formula  symmetry  system  method  remark  result
Ca2Ag  I4/mmm  (100) surface, 5.5 Å film  r2SCAN+SOC  doubtful  density of states within about 0.2 eV of the Fermi level 0.850 states/eV per atom
yttrium silver tin telluride (YAgSnTe3)  P21/m  neutral silver vacancy (V_Ag), calculated in a cell of 24 atoms  DFT-r2SCAN  -  mean outward shift of the defect site's first shell of neighbours -0.091 Å; largest shift of a host atom 0.933 Å
silicon ditelluride  -  neutral silicon vacancy (V_Si) in a sheet, calculated in a cell of 24 atoms  DFT-PBEsol  doubtful: it relaxed to a cell whose proportions differ from the given one's by over 8%  ionization potential 4.7 eV
Sn7Ge6Si3  P3m1  antimony-for-tin substitution (Sb_Sn) (site 5 of 7), 1 in every 21 substituted  DFT (LDA)  -  density of states within about 0.4 eV of the Fermi level 0.198 states/eV per atom
W2Co3Pt4 intermetallic  C2/m  -  DFT-PBEsol  -  mean distance from W to its 12 nearest neighbours 2.669 Å
ScPd4Au  Cmmm  (100) surface, 6.0 Å film  DFT-r2SCAN  -  surface energy 1.7 J/m²
BaRh2In intermetallic  -  film with its surfaces parallel to the (10-10) planes, slab thickness of about 12 Å, surface indexed in the ordered cell  DFT-r2SCAN  -  work function 2.9 eV
lutetium hafnium oxide (Lu4Hf3O12)  P-1  (001) surface, 12.4 Å thick film  DFT-PBEsol  -  ionization potential 5.8 eV
CdZn2SeTe2  I-4m2  neutral selenium vacancy (V_Se), 30-atom supercell, elemental reference states  r2SCAN+SOC  doubtful: it includes the strain energy of another functional's geometry  defect formation energy 3.4 eV
2H-niobium ditelluride  -  -  r2SCAN+rVV10  -  density of states within about 0.2 eV of the Fermi level 0.890 states/eV per atom
lanthanum scandium oxide (LaScO4)  Cm  -  DFT-r2SCAN  -  lattice constant a 6.627 Å; lattice constant b 3.837 Å; lattice constant c 6.195 Å; density 5.274 g/cm³; mean distance to the nearest neighbour 1.939 Å; mean distance from La to its 7 nearest neighbours 2.442 Å
NiAs-type aluminum arsenide  P63/mmc  sulfur-for-arsenic substitution (S_As), 8.33% S doping  DFT (LDA)  -  density of states within about 0.4 eV of the Fermi level 0.151 states/eV per atom